Calculated properties

When AuCl6HgTl2 [No. 12] is calculated with r2SCAN+rVV10, the E_form is -0.9 eV per atom.

We ran r2SCAN on In8GaBi2 [Immm] and found that its E_form is 0.0 eV per atom.

When C24H24Cl2CuN8O10 [No. 2] is calculated with r2SCAN+rVV10, the E_form is -0.1 eV per atom.

We ran r2SCAN+rVV10 on K3S4U [No. 13] and found that its E_form is -1.6 eV per atom.

When Ca2CuP2Pd [No. 187] is calculated with r2SCAN, the E_form is -1.1 eV per atom.

We ran r2SCAN+rVV10 on KLiSbCl6 [P-31c] and found that its E_form is -1.5 eV per atom.

We ran r2SCAN on double perovskite Gd2MgO6Ti and found that its E_form is -3.5 eV per atom.

We ran r2SCAN on InLa2Ni9 [No. 65] and found that its E_form is -0.2 eV per atom.

When CuMn2O24P6V3 [No. 1] is calculated with r2SCAN+U, the E_form is -2.4 eV per atom.

When AuGa3Sc4 [No. 123] is calculated with r2SCAN, the E_form is -0.7 eV per atom.

When EuGdH6Na [No. 143] is calculated with r2SCAN, the E_form is -0.6 eV per atom.

We ran r2SCAN+rVV10 on NaCdInBr6 [P312] and found that its E_form is -1.2 eV per atom.

When CuHf5Mn4 [No. 123] is calculated with r2SCAN, the E_form is 0.0 eV per atom.

We ran r2SCAN on CaLaMgNbO6 [No. 8] and found that its E_form is -3.3 eV per atom.

We ran r2SCAN on Ge2Pt7Sc [No. 139] and found that its E_form is -0.7 eV per atom.

We ran r2SCAN+U on F11OV4 [No. 1] and found that its E_form is -3.1 eV per atom.

We ran r2SCAN on Ag5Mg3 [No. 65] and found that its E_form is -0.2 eV per atom.

When RhRuScSi2 [No. 119] is calculated with r2SCAN, the E_form is -1.0 eV per atom.

We ran r2SCAN on Ti3NbZn8 [P3m1] and found that its E_form is -0.3 eV per atom.

When BaCu2SSe3Si [No. 1] is calculated with r2SCAN+rVV10, the E_form is -0.9 eV per atom.

We ran r2SCAN on PtRhSr4 [No. 15] and found that its E_form is -0.5 eV per atom.

When La3PSe6 [Cmc21] is calculated with r2SCAN+rVV10, the E_form is -1.7 eV per atom.

We ran r2SCAN on HfZrRh2Sb2 [Pm] and found that its E_form is -1.1 eV per atom.

We ran r2SCAN on Ba2Ca3Sn4 [No. 14] and found that its E_form is -0.8 eV per atom.